Computed values

At the ωB97X-D3(BJ) level, gaseous Si(SiCl3)⁺ (singlet, rearranged, cation of: (trichlorosilyl)silicon) shows a Si–Si distance of 2.450 Å.